According to r2SCAN on HSE06 geometries, V_Al-Hf_Al in alpha-aluminum(III) oxide (R-3c) (charge -3, spin 1/2, about C1 symmetry, nucleus: O with 3 Al at 1.84 to 1.91 Å and 1 Hf at 2.11 Å, 2.11 Å from the atom with the most spin) (remark: in a test radical the isotropic part was over 25% off the all-electron value) has a ¹⁷O isotropic hyperfine coupling constant of -3.88 MHz and an anisotropic ¹⁷O hyperfine coupling constant b (A∥ = a + 2b) of -5.76 MHz.